| Compound | System | Theory | Remark | E(σ_max) for electron-impact ionization [eV] |
|---|---|---|---|---|
| gaseous Sb(SiMe3)Cl2 | name: dichloro(trimethylsilyl)antimony | binary-encounter-Bethe (BEB) theory on G0W0 levels//ωB97X-D3(BJ) | not checked against measurements | 64 |
| gaseous InClI2 | name: chlorodiiodoindium | binary-encounter-Bethe (BEB) theory on G0W0 levels//ωB97X-D3(BJ) | not checked against measurements | 60 |